1,3-diisopropylimidazol-2-ylidene adsorbed on methylated a-SiO2 (SiOCH model) with 2.8 Si-CH3 and 1.4 OH per nm² (1.45 nm² of surface per supercell) was studied in rev-vdW-DF2//r2SCAN+rVV10 (remark: not checked against measurements; one patch of a glass that a learned potential made; the slab may have a lower form), where its adsorption energy for molecular (undissociated) adsorption, negative if favourable equals -0.86 eV.
Tetrakis(ethylmethylamido)hafnium adsorbed on amorphous Al2O3 with 7.2 OH per nm² (2.22 nm² cell) was studied in optB88-vdW//r2SCAN+rVV10 (remark: not checked against measurements; includes a surface proton's move; one patch of a glass that a learned potential made; the slab has a lower form), where its adsorption energy for molecular (undissociated) adsorption, negative if favourable equals -1.77 eV.
Within rev-vdW-DF2//r2SCAN+rVV10, bis(acetylacetonato)dioxomolybdenum adsorbed on a full inhibitor layer of aniline (bound by aniline → C6H6N* + ½ H2; 2.6 per nm²) on bare Mo(110) surface (1.54 nm² of surface per supercell) (remark: not checked against measurements) is found to have an adsorption energy for molecular (undissociated) adsorption, negative if favourable of -1.03 eV.
Within HSE06-D3(BJ)//r2SCAN+rVV10, Mo(CO)6 adsorbed on a full inhibitor layer of benzotriazole (bound by benzotriazole + NH2* → C6H4N3* + NH3; 3.4 per nm²) on a-Si3N4 slab terminated by NH2 (4.3 nm⁻²) and NH (4.3 nm⁻²) (1.16 nm² of surface per supercell) (remark: not checked against measurements; one patch of a glass that a learned potential made; the slab has a lower form) is found to have an adsorption energy for molecular (undissociated) adsorption, negative if favourable of -0.70 eV.
Within rev-vdW-DF2//r2SCAN+rVV10, H2 adsorbed on bare C54-phase TiSi2(001) (1.57 nm² of surface per supercell) (remark: not checked against measurements; the slab has a lower form) is found to have an adsorption energy for molecular (undissociated) adsorption, negative if favourable of -0.39 eV.
MoCl5 adsorbed on a full inhibitor layer of butyltrihydroxysilane (bound by Si(nBu)(OH)3 → SiC4H11O3* + ½ H2; 5.4 per nm²) on bare W(110) (1.48 nm² cell) was studied in rev-vdW-DF2//r2SCAN+rVV10 (remark: not checked against measurements; the adsorbed precursor is ionized, so this holds only at about one per cell), where its adsorption energy for molecular (undissociated) adsorption, negative if favourable equals -1.58 eV.
Within rev-vdW-DF2//r2SCAN+rVV10, HfCl4 adsorbed on Ru(0001) surface covered by a quarter monolayer of oxygen on hcp sites in a (2×2) pattern (1.01 nm² of surface per supercell) (remark: not checked against measurements) is found to have an adsorption energy for molecular (undissociated) adsorption, negative if favourable of -2.29 eV.
Tetrakis(tert-butoxo)hafnium adsorbed on a full inhibitor layer of aniline (bound by aniline + OH* → C6H6N* + H2O; 4.2 per nm²), less one molecule per cell, on amorphous HfO2 surface with an OH density of 6.7 nm⁻² (1.19 nm² of surface per supercell) was studied in rev-vdW-DF2//r2SCAN+rVV10 (remark: not checked against measurements; crowded by its periodic images; one patch of a glass that a learned potential made), where its adsorption energy for molecular (undissociated) adsorption, negative if favourable equals -0.90 eV.
Within r2SCAN+rVV10, Mo(CO)6 adsorbed on bare Cu(111) (0.88 nm² cell) is found to have an adsorption energy for molecular (undissociated) adsorption, negative if favourable of -0.66 eV.
Within r2SCAN+rVV10, H2O adsorbed on a full inhibitor layer of acetic acid (bound by AcOH + OH* → C2H3O2* + H2O; 5.6 per nm²) on Cu2O(100) with 5.6×10¹⁴ cm⁻² bridging OH (copper native oxide model) (1.43 nm² of surface per supercell) (remark: this method missed its lab check on layers' densities and losses; the reference surface relaxed to a lower form) is found to have an adsorption energy for molecular (undissociated) adsorption, negative if favourable of -0.49 eV.
Dichlorodimethylsilane adsorbed on bare (100) face of TiN (1.16 nm² of surface per supercell) was studied in RPBE//r2SCAN+rVV10 (remark: not checked against measurements), where its adsorption energy for molecular (undissociated) adsorption, negative if favourable equals 0.30 eV.
Within rev-vdW-DF2//r2SCAN+rVV10, tricarbonyl(trimethylenemethane)ruthenium adsorbed on a full inhibitor layer of trimethoxy(propyl)silane (bound by Si(nPr)(OMe)3 + H* → SiC5H13O2* + CH4O; 2.0 per nm²), less one molecule per cell, on amorphous TiO2 surface with an OH density of 4.1 nm⁻² (1.46 nm² of surface per supercell) (remark: not checked against measurements; one patch of a glass that a learned potential made) is found to have an adsorption energy for molecular (undissociated) adsorption, negative if favourable of -0.68 eV.
RuO4 adsorbed on bare Ir(111) (1.02 nm² cell) was studied in rev-vdW-DF2//r2SCAN+rVV10 (remark: this method missed its lab check on desorption; a lower, reacted state exists), where its adsorption energy for molecular (undissociated) adsorption, negative if favourable equals -2.81 eV.